| Compound | Space group | Method | Field gradient Vzz (As) [×10²¹ V/m²] | Field gradient's asymmetry (As) | Quadrupole coupling size (As) [MHz] | Highest NQR line (As) [MHz] |
|---|---|---|---|---|---|---|
| yttrium copper arsenide YCu₄As₂ | P4₂/mnm, tetragonal | DFT-r2SCAN | 9.41 | 0.96 | 70.8 | 40.5 |